First-principles data

Ni₄Au₂Sn₇, (001)-oriented film, about 8 Å thick, orientation given in the ordered crystal's axes, with silicon in place of the outermost tin / HSE / density of states within about 0.2 eV of the Fermi energy 0.419 states/eV per atom